{"compound": "ScBiH2ClI3", "space_group": "P3m1, No. 156", "method": "r2SCAN+D3(BJ)", "electron effective mass [m_e]": 0.89}
{"compound": "SrGeP2O8", "space_group": "C2/m", "method": "DFT (r2SCAN)", "electron effective mass [m_e]": 0.63}